Simulation summary

Formula & Symmetry & Method & Electronic density of states near the Fermi level (within about 0.4 eV) [states/eV per atom] & DOS spin polarization near E$_{F}$ [%] & max. atomic spin moment m$_{s}$ [μB] \\
\hline
LiNiP$_{2}$O$_{7}$ & No. 5 & DFT-r2SCAN & 0.237 & 19.51 & 0.980 \\